Simulation summary

- tetragonal RaCd2P2 [I4/mmm, No. 139], (101) facet, d_slab = 12.2 Å: HSE06 hybrid DFT valence band maximum below the vacuum level 4.8 eV
- trigonal In5AlN5As [P3m1, No. 156]: AM05 calculated highest occupied to lowest unoccupied eigenvalue gap 0.000 eV
- Mg2MnO3 [Immm]: r2SCAN meta-GGA maximum local spin moment 4.303 μB
- cubic copper nitride, molybdenum substitutional on copper, 1 out of 24: DFT (PBEsol) substitutional energy 2.1 eV